Calculated properties

[PBEsol ΔSCF on r²SCAN+rVV10 geometries] hydroxylated monoclinic HfO2(-111), with 2.3 terminal OH and 2.3 bridging OH per nm², surface Hf atom (bonded to 6 O, and to N of the adsorbate; 1.5 Å below the adsorbate-free surface's top heavy atom) beside the adsorbed product of the step O-H* + O-Zr(NMe2)3* → (O)2Zr(NMe2)2* + HNMe2 (earlier: Zr(NMe2)4 binds at O-H and loses NMe2 as HNMe2), coverage 0.76 per nm² (remark: its lab check passed, but had no case like this; the product may have lower forms; less sure for a transition metal in a compound): Hf 4f7/2 binding energy shift relative to the substrate peak = -0.07 eV